Relaxed structures from a DFT study of the aqueous oxidation of the Ge-Si bond of GeH(OH)2-SiH3 (a cluster model of SiGe) by H2O2 with HCl; 3 further explicit waters, its parts already together, multistep oxidation

They can include metastable forms and fragments. Learned potentials proposed many of the starting structures.

The reactants' complex (1 Cl, 1 Ge, 15 H, 7 O and 1 Si atoms, singlet), relaxed in B3LYP-D4 in a continuum of water:
25
pbc="F F F"
O 1.64 -0.406 -0.374
Ge 1.405 0.08 1.367
O -0.234 0.908 1.41
Si 1.173 -1.842 2.775
O 1.137 1.554 -2.11
O 0.15 0.936 -2.961
Cl -2.725 1.67 -1.906
O -0.352 3.05 -0.237
O -0.45 -2.183 -0.965
O -1.979 -0.374 0.15
H 1.003 -1.108 -0.637
H 2.473 1.156 1.592
H -0.236 1.763 0.893
H 0.886 -1.393 4.158
H 0.048 -2.652 2.248
H 2.434 -2.619 2.732
H 1.364 0.816 -1.47
H -0.717 1.22 -2.572
H -2.284 0.277 -0.564
H -1.219 2.835 -0.642
H 0.282 2.69 -0.896
H -0.622 -2.382 -1.9
H -0.449 -3.042 -0.511
H -1.271 0.153 0.733
H -1.457 -1.107 -0.316

The products' complex (1 Cl, 1 Ge, 15 H, 7 O and 1 Si atoms, singlet), relaxed in B3LYP-D4 in a continuum of water:
25
pbc="F F F"
O 1.6 0.713 -0.329
Ge 1.597 -1.068 -0.182
O 1.369 -1.776 -1.796
Si 1.038 -1.339 -3.35
O 1.356 1.83 2.167
O 0.165 -1.578 0.785
Cl -2.551 -0.878 -0.536
O -0.287 -0.017 2.827
O -2.65 0.69 2.153
O -0.724 1.511 -1.412
H 0.762 1.047 -0.761
H 2.863 -1.558 0.492
H 1.513 1.534 1.234
H 1.682 -2.332 -4.243
H -0.426 -1.343 -3.587
H 1.573 0.014 -3.643
H 0.953 2.71 2.097
H -0.695 -1.433 0.306
H -0.717 1.586 -2.379
H -0.082 -0.696 2.097
H 0.343 0.777 2.629
H -3.35 0.332 2.721
H -2.737 0.207 1.292
H -1.25 0.295 2.63
H -1.347 0.771 -1.215

An intermediate (1 Cl, 1 Ge, 15 H, 7 O and 1 Si atoms, singlet), relaxed in B3LYP-D4 in a continuum of water:
25
pbc="F F F"
O 1.979 1.403 -0.557
Ge 0.652 2.933 -0.386
O -0.646 1.868 0.746
Si -2.883 -0.718 -1.598
O -1.611 -1.327 0.536
O -1.721 -0.266 -0.45
Cl 2.848 -0.348 1.799
O 0.276 0.917 2.982
O 1.349 -0.524 -2.212
O 0.894 -2.04 0.044
H 2.268 0.904 0.259
H 1.388 3.384 0.961
H -0.304 1.491 1.625
H -2.425 -1.934 -2.304
H -2.922 0.464 -2.484
H -4.179 -0.956 -0.926
H -0.668 -1.637 0.384
H -1.102 1.129 0.264
H 1.119 -1.185 -1.517
H 1.104 0.456 2.701
H -0.3 0.215 3.324
H 1.731 0.706 -1.247
H 0.524 -0.354 -2.692
H 1.534 -1.593 0.653
H 1.095 -2.988 0.095

An intermediate (1 Cl, 1 Ge, 15 H, 7 O and 1 Si atoms, singlet), relaxed in B3LYP-D4 in a continuum of water:
25
pbc="F F F"
O -3.195 1.037 -1.789
Ge -1.451 0.875 -2.407
O -1.33 -1.19 -2.228
Si 0.585 1.571 -0.605
O 3.06 2.018 0.262
O 1.71 1.83 0.758
Cl 2.392 -2.488 0.599
O -0.661 -2.1 0.16
O 1.717 -0.2 2.361
O -0.769 -0.688 2.533
H -3.197 1.266 -0.846
H -1.856 0.716 -3.924
H -2.115 -1.681 -2.526
H 1.244 0.418 -1.248
H -0.542 1.352 0.328
H 0.687 2.865 -1.306
H 3.235 2.945 0.51
H 1.774 0.632 1.769
H -1.088 -1.544 -1.314
H 0.316 -2.271 0.226
H -1.078 -2.967 0.286
H 2.026 -0.982 1.783
H 0.698 -0.365 2.509
H -0.875 -1.175 1.678
H -1.286 0.127 2.43

An intermediate (1 Cl, 1 Ge, 15 H, 7 O and 1 Si atoms, singlet), relaxed in B3LYP-D4 in a continuum of water:
25
pbc="F F F"
O -0.117 1.375 -0.503
Ge -1.989 1.91 -0.321
O -2.213 0.997 1.512
Si 1.563 -0.904 -3.798
O 0.243 -0.875 -1.642
O 1.621 -0.804 -2.108
Cl -2.368 -2.049 1.706
O 0.408 -1.934 0.729
O -0.441 1.7 3.343
O 1.195 0.334 1.59
H 0.765 0.815 0.823
H -2.505 0.531 -0.971
H -2.241 0 1.542
H 0.936 -2.181 -4.205
H 2.995 -0.849 -4.165
H 0.804 0.243 -4.343
H 0.101 0.071 -1.255
H -0.55 -2.026 1.077
H -0.58 1.267 4.2
H 0.33 -1.666 -0.249
H -1.596 1.299 2.246
H 0.408 2.134 -0.803
H 0.286 1.199 2.908
H 2.148 0.497 1.514
H 0.795 -1.085 1.173

The products' complex (1 Cl, 1 Ge, 15 H, 7 O and 1 Si atoms, singlet), relaxed in B3LYP-D4 in a continuum of water:
25
pbc="F F F"
O 1.22 1.112 -0.651
Ge 1.757 -0.588 -0.413
O 1.432 -1.426 -1.944
Si 0.364 -2.465 -2.648
O 0.422 2.181 1.579
O 0.765 -1.334 0.88
Cl -2.22 -0.93 0.146
O 1.097 0.238 3.113
O -2.114 1.941 1.354
O -1.122 1.14 -1.95
H 0.387 1.16 -1.206
H 3.224 -0.636 -0.033
H 0.774 1.828 0.687
H -0.758 -1.714 -3.263
H 1.095 -3.2 -3.708
H -0.174 -3.428 -1.658
H -0.607 2.129 1.512
H -0.207 -1.246 0.695
H -1.565 0.456 -1.393
H 0.971 -0.461 2.423
H 0.691 1.465 2.268
H -2.569 1.975 2.211
H -2.231 1.014 1.027
H 0.451 0.039 3.809
H -1.083 0.75 -2.837

The reactants' complex (1 Cl, 1 Ge, 15 H, 7 O and 1 Si atoms, singlet), relaxed in B3LYP-D4 in a continuum of water:
25
pbc="F F F"
O -0.348 0.537 -2.019
Ge -0.342 -1.214 -1.555
O 1.133 -1.353 -0.38
Si -2.356 -1.802 -0.386
O -1.454 0.534 1.454
O -2.546 1.127 2.172
Cl 2.701 1.943 1.453
O -0.138 2.327 0.064
O 0.941 -0.603 2.022
O 3.183 0.053 -0.964
H -0.12 1.754 -0.738
H 0.178 -2.013 -2.756
H 3.108 0.728 -0.241
H -2.017 -2.277 0.971
H -2.935 -2.913 -1.182
H -3.275 -0.645 -0.39
H -1.024 1.307 0.967
H -3.308 0.927 1.597
H 1.968 -0.83 -0.692
H 0.26 0.719 -2.755
H 0.765 2.263 0.451
H 0.03 -0.234 2.089
H 1.003 -1.08 0.625
H 1.524 0.195 1.982
H 3.069 0.55 -1.79
